First-principles data

Crystal; Space group; System; Method; Result
Al₂AsP; P3m1, No. 156; -; DFT-PBE; lowest ω_opt(Γ) (< 0 if imaginary) 87.46 cm-1
CdN₂Si; R3m, No. 160; +0.5% biaxial strain in the (0001) plane; DFT-PBEsol; lowest ω_opt(Γ) (< 0 if imaginary) 115.9 cm-1
ClHf₂N; P6̄m2, No. 187; -; PET-OMat-S (machine-learned potential); lowest ω_opt(Γ) (< 0 if imaginary) 75.27 cm-1
N₃Ta₂V; R32, No. 155; -; DFT (LDA); lowest ω_opt(Γ) (< 0 if imaginary) 234.1 cm-1
CNTiV; P4/mmm, No. 123; -; DFT-PBEsol; lowest ω_opt(Γ) (< 0 if imaginary) 254.1 cm-1
NiTa2O6; P-1; -; PET-OMat-S (machine-learned potential); lowest ω_opt(Γ) (< 0 if imaginary) 74.21 cm-1
TaNbMo2Co12; P-6m2; -; PET-OMat-S (machine-learned potential); lowest ω_opt(Γ) (< 0 if imaginary) 101.4 cm-1
InN₃ScY; P3m1, No. 156; -; DFT-PBEsol; "lowest ω_opt(Γ) (< 0 if imaginary) 104.2 cm-1; mean electronic dielectric constant ε∞ 9.384; directionally averaged long-wavelength refractive index 3.063"
CoNi2Pd; P3m1; -; MACE-MPA-0 (machine-learned potential); lowest ω_opt(Γ) (< 0 if imaginary) 88.31 cm-1
In₃Te₄; Fd3̄m, No. 227; -; DFT-PBEsol; lowest ω_opt(Γ) (< 0 if imaginary) 16.62 cm-1
Pt₂Ru₃; P3̄m1, No. 164; -; MACE-MPA-0 (machine-learned potential); lowest ω_opt(Γ) (< 0 if imaginary) -54.71 cm-1
bismuth oxyselenide; I4/mmm, No. 139; +1.6% biaxial strain in the (001) plane; MACE-MPA-0 (machine-learned potential); lowest ω_opt(Γ) (< 0 if imaginary) -39.12 cm-1